Task: estimate the PBEsol result for SeO2 (space group Ama2).
Answer: crystallographic density D_x 4.085 g cm⁻³, average nearest-neighbor distance 1.695 Å, a-axis lattice constant 5.106 Å, lattice constant b 7.339 Å and average Se-site bond length (3 nearest neighbors) 1.756 Å
Experiment gives SeO2 (downeyite, P42/mbc) a density of 4.15 g/cm³.

Q: What does GFN1-xTB (tight binding) give for monoclinic Pb6SeSTe4 (space group C2/m)?
A: The volume is 28.0 Å3/atom.